Calculated properties

r²SCAN gives Ti4BN3 in Pm-3m, #221 (using the Zr4BN3 cell parameters) an average nearest-neighbor distance ⟨d_NN⟩ of 2.328 Å and an average nearest-neighbor distance at the 6-coordinate Ti site of 2.328 Å. r²SCAN gives MgB2C2 in Pnnm, #58 (+1.8% shear deformation between [010] and [001]) an average nearest-neighbor distance ⟨d_NN⟩ of 1.717 Å, a shortest C–neighbor distance in the first coordination shell of 1.570 Å and a d_max from C to its first coordination shell of 1.591 Å. PBEsol predicts that rubidium germyl (RbGeH3) in R3m, #160 (using the CsGeH3 cell parameters) has an average nearest-neighbor distance ⟨d_NN⟩ of 1.920 Å and an average nearest-neighbor distance at the 12-coordinate Rb site of 3.270 Å. r²SCAN predicts that HfSn2O6 in P-31m, #162 (using the HfPt2O6 cell parameters) has an average nearest-neighbor distance ⟨d_NN⟩ of 2.037 Å and an average nearest-neighbor distance at the 6-coordinate Sn site of 2.033 Å. r²SCAN gives TiNbGa6 in P4/mmm, #123 (using the TiNbAl6 cell parameters) an average nearest-neighbor distance ⟨d_NN⟩ of 2.704 Å and an average nearest-neighbor distance at the 12-coordinate Ga site of 2.819 Å. r²SCAN gives wurtzite indium monophosphide ((11-20) in-plane biaxial strain of -2.4%, no out-of-plane cell relaxation) an average nearest-neighbor distance ⟨d_NN⟩ of 2.511 Å, a shortest P–neighbor distance in the first coordination shell of 2.511 Å and a d_max from P to its first coordination shell of 2.520 Å. r²SCAN predicts that ScTaC2 in R-3m, #166 (using the YTaC2 cell parameters) has an average nearest-neighbor distance ⟨d_NN⟩ of 2.327 Å and an average nearest-neighbor distance at the 6-coordinate Sc site of 2.436 Å. r²SCAN predicts that Sc5C3N in P6_3mc, #186 (+4.5% shear deformation between [0001] and [1-100]) has an average nearest-neighbor distance ⟨d_NN⟩ of 2.138 Å, a shortest Sc–neighbor distance in the first coordination shell of 2.065 Å and a d_max from Sc to its first coordination shell of 2.313 Å. r²SCAN predicts that Sn8SSe3Te4 in R-3m, #166 (using the Pb8SSe3Te4 cell parameters) has an average nearest-neighbor distance ⟨d_NN⟩ of 3.116 Å and an average nearest-neighbor distance at the 6-coordinate Sn site of 3.166 Å. r²SCAN gives Al4SnSiTe2 in I-4, #82 (using the Al4SnSiSe2 cell parameters) an average nearest-neighbor distance ⟨d_NN⟩ of 2.449 Å and an average nearest-neighbor distance at the 4-coordinate Te site of 2.639 Å. r²SCAN gives InGaAsBi in I2_12_12_1, #24 (using the InGaAsSb cell parameters) an average nearest-neighbor distance ⟨d_NN⟩ of 2.567 Å and an average nearest-neighbor distance at the 4-coordinate Bi site of 2.741 Å. r²SCAN predicts that Ag8Al in I4/mmm, #139 ((110) in-plane biaxial strain of +3%, no out-of-plane cell relaxation) has an average nearest-neighbor distance ⟨d_NN⟩ of 2.885 Å, a shortest Al–neighbor distance in the first coordination shell of 2.896 Å and a d_max from Al to its first coordination shell of 2.956 Å.